Simulation summary

crystal & space group & case & theory & remark & result \\
\hline
YMgPt2 & P4/mmm & - & DFT (r2SCAN) & - & EFG V$_{zz}$ (Y) 0.34 ×10²¹ V/m²; asymmetry parameter of the electric field gradient at Y 0.00; EFG V$_{zz}$ (Mg) 0.12 ×10²¹ V/m²; asymmetry parameter of the electric field gradient at Mg 0.00; unsigned quadrupole coupling constant (QCC) of Mg 0.589 MHz; highest Mg NQR frequency 0.177 MHz \\
BiYOSe$_{2}$ & P4/nmm, #129 & - & r2SCAN+rVV10 & - & C11 143 GPa; C12 57.0 GPa; C13 36.6 GPa; C33 80.7 GPa; C44 8.5 GPa; C66 77.4 GPa \\
La3RhPt2Sn3 & P-62m & - & DFT (r2SCAN) & metallic, and in good metals electrons carry most of the heat & bulk modulus divided by modulus of rigidity 2.13; longitudinal acoustic velocity 4.08 km/s; shear wave velocity 2.19 km/s; Debye sound velocity v$_{D}$ 2.45 km/s; Debye temp. 254 K; minimal lattice thermal conductivity (k$_{min}$) 0.57 W m-1 K-1 \\
Sn$_{2}$InTe$_{3}$ & P$\bar{3}$m1, #164 & - & r2SCAN+rVV10 & - & atomic volume 30.9 Å³/atom \\
AlPd$_{6}$Sr$_{2}$As & R$\bar{3}$m, #166 & - & DFT (r2SCAN) & - & 4d-projected electron count per Pd site in the occupied bands 9.4; Pd 4d-band center vs. E$_{F}$ (occupied states) -2.57 eV; 3p-projected electron count per Al site in the occupied bands 2.2; Al 3p-band center vs. E$_{F}$ (occupied states) -2.49 eV; 4s-projected electron count per As site in the occupied bands 1.5; As 4s-band center vs. E$_{F}$ (occupied states) -11.93 eV \\
LaRhIrGe₂ & I4̄m2 & - & DFT (r2SCAN) & - & dip position in the reflection spectrum 520 nm; reflectance at the dip 42 % \\
C7H8O3 & P-1 & - & r2SCAN+rVV10 shifted to the HSE06 gap & - & n (λ = 589 nm, E at 25° to b) 1.53; refractive index at 589 nm in a direction 11° from the a axis 1.79; refractive index (589 nm, nearly ⊥ ab plane) 2.05 \\
MgSrSb$_{2}$ & P4/nmm, #129 & - & r2SCAN+rVV10 & - & formation energy per atom -0.86 eV atom⁻¹ \\
CrPrO$_{4}$Cl & C2/m, #12 & - & DFT (r2SCAN) & - & electron effective mass for density of states calculations 2.8 m_e; effective density of states in the conduction band at 300 K 1.1e+20 cm⁻³; spacing of the two lowest CBs 0.07 eV; hole effective mass m$_{p}$* 1.7 m_e; density of states effective mass of holes 9.3 m_e; effective DOS N$_{v}$ (T = 300 K) 7.1e+20 cm⁻³ \\
Zn$_{2}$AgY & Cmcm, #63 & - & DFT (r2SCAN) & - & free-carrier plasma frequency 4.69 eV; r.m.s. Fermi speed 4.94 ×10⁵ m/s; resistivity–mean free path product (ρλ) 12.0 ×10⁻¹⁶ Ω m²; lowest plasma frequency ω$_{p}$ 4.00 eV; maximum plasma frequency 5.45 eV; figure of merit ρλ along the optimal transport axis 9.52 ×10⁻¹⁶ Ω m² \\
Rb₂Pd₃US₆ & Fmmm & - & hybrid DFT (HSE06) & - & theoretical minimum vertical gap between the valence and conduction bands 1.79 eV \\
Sn$_{2}$Al$_{3}$RhSc$_{3}$ & P$\bar{6}$2m, #189 & 119Sn Mössbauer parameters & DFT (r2SCAN) & - & Sn IS vs. CaSnO$_{3}$ or SnO$_{2}$ 1.71 mm/s; quadrupole splitting ΔE$_{Q}$ of Sn 0.83 mm/s; EFG V$_{zz}$ (Sn) -9.96 ×10²¹ V/m²; asymmetry parameter of the electric field gradient at Sn 0.00 \\
Ni$_{2}$Ba$_{2}$RbF$_{11}$ & I4/mmm, #139 & - & r2SCAN+U & - & atomic volume 16.1 Å³/atom \\
Cu$_{2}$BaSe$_{3}$ & P2$_{1}$/m, #11 & - & DFT (r2SCAN) & - & average imaginary part of the interband relative permittivity (800–2500 nm) 5.1 \\
Ru$_{2}$LaB$_{6}$ & Immm, #71 & - & DFT (r2SCAN) & - & shortest B–B distance 1.76 Å; NN Ru–B separation 2.14 Å; NN La–B separation 2.88 Å \\
CuLaCa & I4mm, #107 & - & r2SCAN+rVV10 & - & Ca 3d partial density of states at the Fermi level per eV per Ca atom 0.51; La 5d partial density of states at the Fermi level per eV per La atom 1.55; La 4f partial density of states at the Fermi level per eV per La atom 0.12; Cu 3d partial density of states at the Fermi level per eV per Cu atom 0.14 \\
MgHfN2 & I41/amd & - & DFT (r2SCAN) & - & 5d-projected electron count per Hf site in the occupied bands 2.1; normalized first moment of the occupied Hf 5d projected density of states about the VBM -3.44 eV; 2p-projected electron count per N site in the occupied bands 4.5; normalized first moment of the occupied N 2p projected density of states about the VBM -2.62 eV \\
Au6ZnGa2 & C2/m & - & DFT (r2SCAN) & - & free-carrier plasma frequency 6.35 eV; r.m.s. Fermi speed 9.95 ×10⁵ m/s; resistivity–mean free path product (ρλ) 12.6 ×10⁻¹⁶ Ω m²; lowest plasma frequency ω$_{p}$ 5.52 eV; maximum plasma frequency 7.40 eV; figure of merit ρλ along the optimal transport axis 9.61 ×10⁻¹⁶ Ω m² \\
Ga$_{3}$ZnSc$_{4}$ & R$\bar{3}$m, #166 & - & DFT (r2SCAN) & - & NN Sc–Ga separation 2.83 Å; NN Sc–Zn separation 2.89 Å \\
Co$_{9}$Ge$_{4}$B$_{2}$ & I$\bar{4}$2m, #121 & - & DFT (r2SCAN) & metallic, and in good metals electrons carry most of the heat & bulk modulus divided by modulus of rigidity 2.20; longitudinal acoustic velocity 6.17 km/s; shear wave velocity 3.28 km/s; Debye sound velocity v$_{D}$ 3.66 km/s; Debye temp. 495 K; minimal lattice thermal conductivity (k$_{min}$) 1.5 W m-1 K-1 \\
DySCl & P2$_{1}$/c, #14 & - & r2SCAN shifted to the HSE06 gap & - & n$_{∞}$ 2.15; high-frequency dielectric constant 4.63; real part of the complex refractive index at 589 nm 2.23; double refraction at long wavelengths 0.130; 589 nm birefringence 0.163; Abbe number (ν$_{d}$) 20 \\
La6As2PSe3 & C2/m & - & r2SCAN+rVV10 & - & C11 166 GPa; C12 25.3 GPa; C13 30.0 GPa; C22 129 GPa; C23 71.0 GPa; C33 122 GPa \\
PdRb$_{3}$O$_{2}$ & Pnnm, #58 & - & r2SCAN+rVV10 & - & electron effective mass for density of states calculations 14 m_e; effective density of states in the conduction band at 300 K 1.3e+21 cm⁻³; CB1–CB2 separation within the CBM spin channel 0.00 eV; hole effective mass m$_{p}$* 9.6 m_e; density of states effective mass of holes 10 m_e; effective DOS N$_{v}$ (T = 300 K) 8.5e+20 cm⁻³ \\
MgSrTe$_{2}$ & R$\bar{3}$m, #166 & - & r2SCAN+rVV10 shifted to the HSE06 gap & - & index of refraction at 589 nm for light polarized perpendicular to the c-axis 2.78; index of refraction along c at a wavelength of 589 nm 2.82 \\